Computed values

formula & space group & functional & result \\
\hline
Zr3TlS & Pm-3m & r²SCAN & middle principal plasma frequency normalised by the highest 1; solar absorptance of a flat surface 45 %; T_vis (daylight, 10 nm thick film) 18 %; −ε1/ε2 at 633 nm 0.00; optical reflectance for 633 nm light 53 %; difference in %R between polarizations (λ = 633 nm) 0 points \\
Nb2AuAl3 & No. 194 & r²SCAN & middle principal plasma frequency normalised by the highest 0.56; solar absorptance of a flat surface 45 %; T_vis (daylight, 10 nm thick film) 18 %; −ε1/ε2 at 633 nm 0.00; optical reflectance for 633 nm light 53 %; difference in %R between polarizations (λ = 633 nm) 4 points \\
Cr2VTe4 & C2/m & r2SCAN+rVV10 & middle principal plasma frequency normalised by the highest 0.94; solar absorptance of a flat surface 62 %; T_vis (daylight, 10 nm thick film) 44 %; −ε1/ε2 at 633 nm 0.00; optical reflectance for 633 nm light 35 %; difference in %R between polarizations (λ = 633 nm) 3 points \\
Sr4LaTe5 & No. 87 & r2SCAN+rVV10 & middle principal plasma frequency normalised by the highest 0.89; solar absorptance of a flat surface 78 %; T_vis (daylight, 200 nm thick film) 53 %; −ε1/ε2 at 555 nm 0.00; optical reflectance for 555 nm light 17 %; difference in %R between polarizations (λ = 555 nm) 0 points \\
Sb3AsTe2 & No. 15 & r2SCAN+rVV10 & middle principal plasma frequency normalised by the highest 0.84; solar absorptance of a flat surface 10 %; T_vis (daylight, 200 nm thick film) 0.00 %; −ε1/ε2 at 555 nm 2.72; optical reflectance for 555 nm light 88 %; difference in %R between polarizations (λ = 555 nm) 1 points \\
Hf3AlO & No. 63 & r²SCAN & middle principal plasma frequency normalised by the highest 0.70; solar absorptance of a flat surface 46 %; T_vis (daylight, 200 nm thick film) 0.00 %; −ε1/ε2 at 555 nm 0.00; optical reflectance for 555 nm light 49 %; difference in %R between polarizations (λ = 555 nm) 7 points \\
AcHf2N3 & P-3m1 & r²SCAN & middle principal plasma frequency normalised by the highest 1; solar absorptance of a flat surface 38 %; T_vis (daylight, 10 nm thick film) 68 %; −ε1/ε2 at 633 nm 1.48; optical reflectance for 633 nm light 69 %; difference in %R between polarizations (λ = 633 nm) 5 points \\
TlHo5Te4 & No. 87 & r²SCAN & middle principal plasma frequency normalised by the highest 0.87; solar absorptance of a flat surface 57 %; T_vis (daylight, 200 nm thick film) 0.00 %; −ε1/ε2 at 555 nm 0.00; optical reflectance for 555 nm light 38 %; difference in %R between polarizations (λ = 555 nm) 4 points \\
Mn4FeGe3 & No. 162 & r²SCAN & middle principal plasma frequency normalised by the highest 0.94; solar absorptance of a flat surface 45 %; T_vis (daylight, 10 nm thick film) 25 %; −ε1/ε2 at 633 nm 0.07; optical reflectance for 633 nm light 56 %; difference in %R between polarizations (λ = 633 nm) 5 points \\
NbSiSb & No. 129 & r²SCAN & middle principal plasma frequency normalised by the highest 1; solar absorptance of a flat surface 52 %; T_vis (daylight, 200 nm thick film) 0.00 %; −ε1/ε2 at 555 nm 0.00; optical reflectance for 555 nm light 49 %; difference in %R between polarizations (λ = 555 nm) 6 points \\
Sc4Sb3Te & No. 65 & r2SCAN+rVV10 & middle principal plasma frequency normalised by the highest 0.99; solar absorptance of a flat surface 59 %; T_vis (daylight, 200 nm thick film) 0.00 %; −ε1/ε2 at 555 nm 0.00; optical reflectance for 555 nm light 42 %; difference in %R between polarizations (λ = 555 nm) 1 points \\
La3Pd4Zn7 & No. 71 & r²SCAN & middle principal plasma frequency normalised by the highest 0.75; solar absorptance of a flat surface 36 %; T_vis (daylight, 200 nm thick film) 0.00 %; −ε1/ε2 at 555 nm 0.41; optical reflectance for 555 nm light 57 %; difference in %R between polarizations (λ = 555 nm) 9 points \\
Tm3Ni3Al & No. 63 & r²SCAN & middle principal plasma frequency normalised by the highest 0.64; solar absorptance of a flat surface 38 %; T_vis (daylight, 10 nm thick film) 28.2 %; −ε1/ε2 at 555 nm 0.19; optical reflectance for 555 nm light 53 %; difference in %R between polarizations (λ = 555 nm) 7 points \\
GaTa3N4 & No. 221 & r²SCAN & middle principal plasma frequency normalised by the highest 1; solar absorptance of a flat surface 13 %; T_vis (daylight, 10 nm thick film) 35 %; −ε1/ε2 at 633 nm 3.45; optical reflectance for 633 nm light 90 %; difference in %R between polarizations (λ = 633 nm) 0 points \\
Ta3P & P42/n & r²SCAN & middle principal plasma frequency normalised by the highest 0.92; solar absorptance of a flat surface 42 %; T_vis (daylight, 10 nm thick film) 19 %; −ε1/ε2 at 633 nm 0.00; optical reflectance for 633 nm light 55 %; difference in %R between polarizations (λ = 633 nm) 0 points \\
ZrFe3Ge2 & No. 194 & r²SCAN & middle principal plasma frequency normalised by the highest 1; solar absorptance of a flat surface 43 %; T_vis (daylight, 10 nm thick film) 26 %; −ε1/ε2 at 633 nm 0.23; optical reflectance for 633 nm light 59 %; difference in %R between polarizations (λ = 633 nm) 1 points \\